Simulation summary

According to DD-r²SCAN, a defect pair of Bi on a lattice site and Cl in an interstitial position in diamond cubic silicon (total magnetization (μB): 1 for q = +1, 0 for q = 0) (remark: it has rearranged away from the named sites; one charge is never the lowest (negative U); the pair isn't bound at some charges; such values missed their lab check) has a relaxation energy (charge +1, from the geometry of charge 0) of 0.13 eV, a Huang Rhys factor (charge +1, from the geometry of charge 0) of 14, an effective phonon energy (charge +1, along the +1/0 configuration coordinate) of 9 meV, a relaxation energy (charge 0, from the geometry of charge +1) of 0.13 eV, a Huang Rhys factor (charge 0, from the geometry of charge +1) of 13 and an effective phonon energy (charge 0, along the +1/0 configuration coordinate) of 10 meV.